Task: estimate the r2SCAN+rVV10 result for a free-standing (-111) slab of monoclinic (P21/c) ZrO2 with 5 cation layers (under +3% biaxial strain, clean surfaces) (remark: not checked against measurements).
Answer: surface formation energy (mean of both faces, relative to the equally strained crystal) 1.46 J/m², formation energy from unstrained monoclinic (P21/c) bulk 498.7 meV per cation, energy of the bulk counterpart under the same strain above the strain-free bulk P21/c phase 69.4 meV per cation and absolute vacuum-level difference between the two surfaces 0.00 eV